First-principles data

When tetragonal P42/nmc HfO2 with Pr substituting 18.8% of the cation sites and charge-compensating vacancies on 4.69% of the O sites (stress-free, one quasi-random Hf26Pr6O61 cell) is calculated with r²SCAN+rVV10 (remark: this method missed its lab check; the tetragonal cell is distorted, and is tetragonal only on average; nearer to cubic than to tetragonal), the average clamped static dielectric constant is 28.3, the lowest principal static dielectric constant at constant strain is 24.9, the second-largest principal static permittivity at constant strain is 26.3 and the maximum principal value of the clamped static dielectric tensor (constant strain) is 33.8.
We ran DFT (LDA) on polar o-Hf0.5Zr0.5O2 co-doped on the cation sublattice with Ba (6.25%) and Nb (12.5%) (stress-free, one quasi-random Hf13Zr13Nb4Ba2O64 cell) and found that its average clamped static dielectric constant is 25.8, its static dielectric constant along the long a axis at fixed strain is 23.2, its low-frequency dielectric constant along [010], clamped cell is 28.4 and its εc at fixed strain (static, polar axis) is 25.7.
When polar orthorhombic (Pca21) Hf0.5Zr0.5O2 with Ba on 3.12% of the cation sites and Ta on 6.25% of the cation sites (stress-free, one quasi-random Zr15Hf14Ta2BaO64 cell) is calculated with DFT-HSE06, the average clamped static dielectric constant is 24.6, the static dielectric constant along the long a axis at fixed strain is 21.1, the low-frequency dielectric constant along [010], clamped cell is 27.3 and the εc at fixed strain (static, polar axis) is 25.3.
When monoclinic (P21/c) ZrO2 with Ca on 6.25% of the cation sites and Mo on 6.25% of the cation sites (stress-free, one quasi-random Zr28Ca2Mo2O64 cell) is calculated with DFT-HSE06, the average clamped static dielectric constant is 21.7, the lowest principal static dielectric constant at constant strain is 17.1, the second-largest principal static permittivity at constant strain is 22.6 and the maximum principal value of the clamped static dielectric tensor (constant strain) is 25.4.